[r2SCAN+rVV10] C14H10CuN6O4 [Cc]: effective mass of electrons = 9.40 m₀
[r2SCAN] CaVAsO6 [#163]: effective mass of electrons = 1.40 m₀